{"compound": "gaseous RhMeF", "system": "name: fluoro(methyl)rhodium", "method": "ωB97M-V//ωB97X-D3(BJ)", "rhodium 4d content of the orbital containing the added electron in the relaxed negative ion [%]": 41, "rhodium 5s content of the orbital containing the added electron in the relaxed negative ion [%]": 39, "carbon 2p content of the orbital containing the added electron in the relaxed negative ion [%]": 17, "r_rms of the extra electron's orbital in the relaxed anion [angstrom]": 1.7}
{"compound": "gaseous Rh(CO)(PH3)", "system": "name: carbonyl(phosphine)rhodium", "method": "ωB97M-V//ωB97X-D3(BJ)", "rhodium 4d content of the orbital containing the added electron in the relaxed negative ion [%]": 66, "rhodium 5s content of the orbital containing the added electron in the relaxed negative ion [%]": 22, "r_rms of the extra electron's orbital in the relaxed anion [angstrom]": 1.6}